Simulation summary

[DFT (PBEsol)] orthorhombic AgCu2PS4 (Pmn2_1, orthorhombic), +0.8% isotropic strain within the (001) plane: energy relative to the unstrained cell = 1.034 meV/atom, mean in-plane stress, positive in tension = 1.151 GPa
[PBEsol+D3(BJ)] trigonal TlSnSe3 (P-31m, trigonal): formation energy = -0.14 eV/atom
[HSE12s] tetragonal LaMo2Sn2C (P4/mmm, tetragonal): bulk modulus = 151 GPa
[r2SCAN meta-GGA] monoclinic HfTaIr2 (Pm, monoclinic): density of states within about 0.2 eV of the Fermi level = 0.533 states/eV per atom, mean Fermi velocity = 4.190 10⁵ m/s, Drude plasma energy (mean over directions) = 4.202 eV, resistivity times mean free path, ρλ (mean over directions) = 13.97 10⁻¹⁶ Ω m²
[HSE06 hybrid DFT] CSi3 (P-6m2), +2.25% biaxial strain in the (0001) plane, other dimensions held: density of states within about 0.2 eV of the Fermi level = 0.081 states/eV per atom, energy relative to the unstrained cell = 12.90 meV/atom, mean in-plane stress, positive in tension = 5.906 GPa
[DFT-LDA] tetragonal BeCd3Te4 (I-42m, tetragonal): calculated band gap = 0.94 eV
[PET-OMat-S (machine-learned potential)] trigonal ordered Sn0.25Si0.25Ge0.5 (P3m1, trigonal), uniaxial strain ∥ [1-100]: +4.5%, transverse dimensions constant (remark: without LO-TO splitting): highest zone-center phonon frequency = 361 cm-1
[SCAN] tetragonal ordered Mg0.8Zn0.2O (I4/m, tetragonal) (remark: doubtful: it includes the strain energy of another functional's geometry): formation energy = -2.78 eV/atom